DFT results

tetragonal Be5Al3B4 (space group I-42m) by isotropic Eliashberg theory in r2SCAN => superconducting temperature by isotropic Eliashberg theory in r2SCAN 0.0 K
hexagonal GeO2 by r2SCAN, static, by perturbation theory => powder-averaged static d 1.12 pm/V, largest static d for like polarisations 1.63 pm/V
α-SnSe by HSE06 with spin-orbit coupling => excess of the least direct gap over the band gap by HSE06 with spin-orbit coupling 0.19 eV, narrowing of HSE06's band gap by spin-orbit coupling 0.03 eV
tetragonal RbCaSb (space group P4/nmm) by r2SCAN+rVV10 => volume 40.3 Å³ per atom